At the DFT-PBEsol level, the band of the bend of SiH bonded to three Si (4 modes per cell) at the reacting site after the step N-H* + MoO2Cl2 → N-MoO2Cl* + HCl on Si(100)-(2×1), with one NH2 and one H on each dimer, and every NH2 on the same side of the row (1.2 nm² cell) (remark: not checked against measurements; the product may have lower forms; rough, from few k-points) shows an infrared intensity per cell, sum of the two in-plane polarizations of 1100 km/mol.

According to DFT-PBEsol, the band of the rock of CH3 bonded to C (mixed with the C-C stretch of CH3 bonded to C; the 3rd highest in wavenumber of 4 such; 2 modes per cell) at the reacting site after the step N-H* + Hf(NEtMe)4 → N-Hf(NEtMe)3* + HNEtMe on α-cristobalite SiO2(101) at a coverage of 4.9 NH2 nm⁻² (simulation cell of 1.6 nm²) (remark: not checked against measurements; one of several forms of this termination; the product may have lower forms) has an infrared intensity per cell for polarization perpendicular to the surface of 18 km/mol.

At the rev-vdW-DF2 level, the band of the wag of GeH2 bonded to two Ge (mixed with the twist of GeH2 bonded to two Ge; 2 modes per cell) at the reacting site before the step H* + H* → H2(g) (with both atoms from the first of two neighbouring top atoms that aren't dimerised (GeH-H and GeH-H); each site atom also has an outer H) on H-capped (001) face of germanium with 2×1 periodicity (simulation cell of 2.6 nm²) (remark: not checked against measurements) shows an infrared intensity per cell for polarization perpendicular to the surface of 0.1 km/mol.

At the DFT-PBEsol level, the band of the antisymmetric C-H stretch of CH3 bonded to Si (6 modes per cell) at the reacting site after the step N-H* + SiMe3Cl → N-SiMe3* + HCl on β-Si3N4(0001) with 6.0 NH2/nm² and 6.0 NH/nm² (simulation cell of 1.5 nm²) (remark: not checked against measurements; the product may have lower forms) shows an infrared intensity per cell for polarization perpendicular to the surface of 25 km/mol.

According to DFT-PBEsol, the band of the scissor of NH2 bonded to Al (6 modes per cell) on AlN(10-10) surface with each top-layer Al capped by one NH2 and each top-layer N by one H (simulation cell of 0.9 nm²) (remark: not checked against measurements) has an infrared intensity per cell for polarization perpendicular to the surface of 98 km/mol.

According to DFT-PBEsol, the band of the bend of OH bonded to two Hf (the higher in wavenumber of 2 such; 4 modes per cell) on aminated monoclinic HfO2(001), with 3.8 bridging NH2 and 3.8 bridging OH per nm² (simulation cell of 1.1 nm²) (remark: not checked against measurements) has an infrared intensity per cell for polarization perpendicular to the surface of 1.8 km/mol.